DFT results

[SevenNet-0 (machine-learned potential)] NiCu2Al (F-43m) (remark: without LO-TO splitting): highest optical phonon frequency at Γ = 273 cm-1
[DFT-PBEsol] FeNbO4 (Cmmm) (remark: not the ground state; without LO-TO splitting): highest optical phonon frequency at Γ = 734 cm-1 [measured: FeNbO4 (monoclinic, P2/c): highest zone-centre phonon = 818 cm⁻¹ (Ag, highest Raman-active mode, Raman spectroscopy)]